Calculated properties

Task: estimate the HSE06//r2SCAN+rVV10 result for the removal of one surface atom as H2O(g) on rearranged, otherwise clean β-Ga₂O₃(010) slab with HCl adsorbed at an areal density of 2.9 nm⁻² (1.37 nm² cell) (remark: not checked against measurements; an upper bound).
Answer: minimum removal energy over the sites sampled, any ligands coming from the surface 1.99 eV